Crystal & Symmetry & System & Functional & Remark & E_surf [J m-2] \\
\hline
AlSiP₃ (012) surface & Pnma & - & r2SCAN & may be polar & 0.88 \\
BaCdS₂ (101) surface & Pnma & - & r²SCAN+rVV10 & - & 0.62 \\
Zn₃WN₄ (110) surface & Pmn2₁ & - & r2SCAN & - & 1.03 \\
RbCu₂S₃ (310) surface & C2/m & - & r2SCAN & - & 0.12 \\
Mn₂Co₃Al (101̄2) surface & P3̄m1 & - & r2SCAN & - & 2.33 \\
Cd2Ge2Sb3P & C2 & (111) surface & r²SCAN+rVV10 & - & 0.58 \\
Ti₆GeN (101̄1) surface & R3̄m & - & r2SCAN & - & 2.20 \\
KSb₂Se₄ (011) surface & P1̄ & - & r2SCAN & - & 0.14 \\
Fe13Ge2 & P-1 & (010) surface & r2SCAN & - & 1.99 \\
MnFeGa (010) surface & Pnma & - & r2SCAN & - & 1.86 \\
KAlH₄ (potassium alanate) & P4/mmm & (201) face & r2SCAN & perhaps lowered by a distortion & 0.26 \\
Bi₂MoO₆ (130) surface & Cmce & - & r2SCAN & - & 0.49 \\
Ba3Lu2O6 & I4/mmm & (001) surface & r2SCAN & - & 0.70 \\
LaAg₂Bi₂ (101) surface & P4/nmm & - & r²SCAN+rVV10 & - & 0.53 \\
FeB-type titanium monoboride (211) surface & - & - & r2SCAN & - & 3.01 \\
Ti₂NbSi (100) surface & P4₂/n & - & PBEsol & - & 2.33 \\